First-principles data

[r2SCAN] Ca2MgPt4Al3 in P-4m2, V_Ca (q = 0) center, cell size N_atoms = 40: mean radial displacement of the defect's first coordination shell (positive outward) = -0.018 Å, largest atomic shift in the host crystal = 0.095 Å
[rVV10] In2S3 in Cm, 2D form, 2-layer slab (remark: doubtful): m_h* (harmonic average over directions) = 1.956 m0
[PET-OMAD-S (machine-learned potential)] ordered Hf1.5Zr0.5Pd in P4mm: G_Hill = 42.68 GPa, Young's modulus (Voigt–Reuss–Hill average) = 115.5 GPa, stiffness matrix element C11 = 189.0 GPa, stiffness matrix element C12 = 83.99 GPa, stiffness matrix element C13 = 121.7 GPa, stiffness matrix element C33 = 142.5 GPa
[HSE06] HfNb4C3 in P63/mmc, Zr substituting for Hf, 16.7% Zr: DOS within ~0.4 eV of E_F = 0.392 states/eV per atom